formula, symmetry, functional, binding energy per atom relative to free atoms [eV per atom]
Ta3N5 (tantalum(V) nitride), Cmcm, r2SCAN, 7.22